Relaxed structures from a DFT study of BCl3 adsorbed on GaN(0001), with three F for every four top Ga atoms

They can include metastable forms and reference structures, such as a clean host or a free molecule. Learned potentials proposed many of the starting structures, and made any amorphous part.

A slab (BCl3F9Ga48H9N48), relaxed in r2SCAN+rVV10 with the first 57 atoms held:
118
Lattice="11.0056 0 0 -5.5028 9.5311 0 0 0 32" pbc="T T F"
H 1.827 0.012 5
H -0.903 1.589 5
H 1.827 3.165 5
H 7.33 3.189 5
H 4.599 4.766 5
H 7.33 6.342 5
H 1.827 6.366 5
H -0.903 7.943 5
H 1.827 9.519 5
N 7.339 0.003 6.02
N 4.586 1.589 5.953
N 10.085 1.589 6.02
N 1.836 3.18 6.02
N 7.339 3.174 6.02
N -0.917 4.766 5.953
N 4.582 4.766 6.02
N -3.667 6.357 6.02
N 1.836 6.351 6.02
N -0.921 7.943 6.02
N 4.586 7.943 5.953
N -3.667 9.528 6.02
Ga 3.708 0.068 6.603
Ga 0.917 1.589 6.64
Ga 6.341 1.589 6.603
Ga 3.708 3.109 6.603
Ga -1.795 3.245 6.603
Ga 0.839 4.766 6.603
Ga 6.42 4.766 6.64
Ga -1.795 6.286 6.603
Ga 3.708 6.422 6.603
Ga 0.917 7.943 6.64
Ga 6.341 7.943 6.603
Ga 3.708 9.463 6.603
N 3.668 0 8.559
N 9.171 0 8.559
N 0.917 1.589 8.559
N 6.42 1.589 8.559
N -1.834 3.177 8.559
N 3.668 3.177 8.559
N 0.917 4.766 8.559
N 6.42 4.766 8.559
N -1.834 6.354 8.559
N 3.668 6.354 8.559
N -4.586 7.943 8.559
N 0.917 7.943 8.559
Ga 1.834 0 9.197
Ga 7.337 0 9.197
Ga -0.917 1.589 9.197
Ga 4.586 1.589 9.197
Ga 1.834 3.177 9.197
Ga 7.337 3.177 9.197
Ga -0.917 4.766 9.197
Ga 4.586 4.766 9.197
Ga -3.668 6.354 9.197
Ga 1.834 6.354 9.197
Ga -0.917 7.943 9.197
Ga 4.586 7.943 9.197
N 4.573 1.61 11.084
N 1.81 3.162 11.142
N 7.351 3.185 11.119
N 4.6 4.769 11.144
N -3.66 6.372 11.149
N -0.894 7.931 11.124
N -3.683 9.526 11.127
N 1.824 9.524 11.141
N 10.075 1.573 11.161
N -0.918 4.765 11.153
N 1.852 6.358 11.168
N 4.586 7.943 11.185
Ga 3.68 0.011 11.696
Ga 6.393 1.602 11.726
Ga 3.661 3.173 11.746
Ga 0.903 1.558 11.799
Ga 9.168 3.173 11.793
Ga 0.92 4.769 11.782
Ga 6.45 4.769 11.78
Ga 3.69 6.342 11.839
Ga -1.825 6.368 11.799
Ga 0.918 7.947 11.833
Ga -4.577 7.951 11.845
Ga 3.638 9.523 11.835
N 3.72 0.044 13.555
N 6.324 1.653 13.601
N 3.623 3.177 13.674
N 0.928 4.747 13.746
N 6.495 4.774 13.705
N 0.882 1.527 13.77
N 9.166 3.182 13.767
N 3.728 6.296 13.839
N -1.784 6.377 13.758
N 0.927 7.949 13.8
N -4.554 7.976 13.82
N 3.585 9.526 13.821
Ga 1.829 3.113 14.243
Ga 4.685 4.643 14.302
Ga -0.911 4.777 14.291
Ga 7.185 0.146 14.413
Ga 4.543 1.588 14.422
Ga 10.036 1.568 14.373
Ga 7.278 3.116 14.38
Ga -3.617 6.38 14.44
Ga 1.857 6.354 14.4
Ga 4.596 7.949 14.426
Ga -0.952 8.063 14.367
Ga -3.485 9.529 14.414
F 5.546 0.158 15.626
F 2.912 1.386 15.625
F 7.796 1.787 15.698
F 5.293 3.365 15.651
F -2.409 8.228 15.667
F 7.357 5.756 16.103
F 1.471 3.474 16.241
F 1.735 6.32 16.163
F 4.63 8.129 16.183
Cl -0.951 4.631 16.644
Cl -0.41 1.579 16.695
B 0.367 3.3 17.101
Cl 0.766 3.391 18.806

A slab (F9Ga48H9N48), relaxed in r2SCAN+rVV10 with the first 57 atoms held:
114
Lattice="11.0056 0 0 -5.5028 9.5311 0 0 0 28" pbc="T T F"
H 1.827 0.012 5
H -0.903 1.589 5
H 1.827 3.165 5
H 7.33 3.189 5
H 4.599 4.766 5
H 7.33 6.342 5
H 1.827 6.366 5
H -0.903 7.943 5
H 1.827 9.519 5
N 7.339 0.003 6.02
N 4.586 1.589 5.953
N 10.085 1.589 6.02
N 1.836 3.18 6.02
N 7.339 3.174 6.02
N -0.917 4.766 5.953
N 4.582 4.766 6.02
N -3.667 6.357 6.02
N 1.836 6.351 6.02
N -0.921 7.943 6.02
N 4.586 7.943 5.953
N -3.667 9.528 6.02
Ga 3.708 0.068 6.603
Ga 0.917 1.589 6.64
Ga 6.341 1.589 6.603
Ga 3.708 3.109 6.603
Ga -1.795 3.245 6.603
Ga 0.839 4.766 6.603
Ga 6.42 4.766 6.64
Ga -1.795 6.286 6.603
Ga 3.708 6.422 6.603
Ga 0.917 7.943 6.64
Ga 6.341 7.943 6.603
Ga 3.708 9.463 6.603
N 3.668 0 8.559
N 9.171 0 8.559
N 0.917 1.589 8.559
N 6.42 1.589 8.559
N -1.834 3.177 8.559
N 3.668 3.177 8.559
N 0.917 4.766 8.559
N 6.42 4.766 8.559
N -1.834 6.354 8.559
N 3.668 6.354 8.559
N -4.586 7.943 8.559
N 0.917 7.943 8.559
Ga 1.834 0 9.197
Ga 7.337 0 9.197
Ga -0.917 1.589 9.197
Ga 4.586 1.589 9.197
Ga 1.834 3.177 9.197
Ga 7.337 3.177 9.197
Ga -0.917 4.766 9.197
Ga 4.586 4.766 9.197
Ga -3.668 6.354 9.197
Ga 1.834 6.354 9.197
Ga -0.917 7.943 9.197
Ga 4.586 7.943 9.197
N 4.568 1.61 11.111
N 10.06 1.565 11.121
N 1.817 3.172 11.141
N 7.326 3.205 11.109
N -0.896 4.755 11.121
N -3.659 6.365 11.14
N -0.879 7.957 11.121
N -3.672 9.509 11.12
N 7.335 -0.001 11.156
N 4.592 4.759 11.173
N 1.838 6.353 11.194
N 4.586 7.937 11.196
Ga 3.677 0.01 11.728
Ga 0.892 1.561 11.723
Ga 6.403 1.617 11.731
Ga 9.158 3.175 11.727
Ga -1.798 6.361 11.717
Ga 3.642 3.166 11.807
Ga 0.914 4.752 11.837
Ga 6.442 4.784 11.812
Ga -4.572 7.938 11.838
Ga 3.678 6.337 11.859
Ga 0.928 7.955 11.857
Ga 3.652 9.528 11.851
N 3.689 0.033 13.63
N 0.834 1.483 13.615
N 6.357 1.699 13.616
N 9.131 3.176 13.629
N -1.701 6.373 13.611
N 3.575 3.146 13.771
N 0.895 4.709 13.833
N 6.494 4.831 13.773
N -4.525 7.934 13.834
N 9.126 0.007 13.852
N 3.702 6.296 13.86
N 0.935 7.985 13.857
Ga 1.912 0.045 14.314
Ga -0.958 1.658 14.339
Ga -0.995 4.721 14.312
Ga -0.957 8.012 14.338
Ga 7.23 0.188 14.426
Ga 4.586 1.58 14.388
Ga 1.709 3.002 14.383
Ga 7.344 3.172 14.39
Ga 4.652 4.649 14.354
Ga 1.829 6.332 14.438
Ga -3.452 6.375 14.383
Ga 4.607 7.937 14.435
F 2.458 1.415 15.644
F -2.453 4.934 15.643
F 5.479 0.358 15.664
F 7.956 1.784 15.664
F -0.078 2.78 15.666
F -2.365 7.807 15.667
F 5.298 3.532 15.75
F 1.679 6.245 16.196
F 4.754 8.029 16.194
